Calculated properties

orthorhombic CaNiIn₄ (Cmcm) / r2SCAN (remark: not checked against measurements) / area fraction of open FS sheets 89 % / S_h,closed/S_FS (area ratio, closed hole pockets to total Fermi surface) 9 %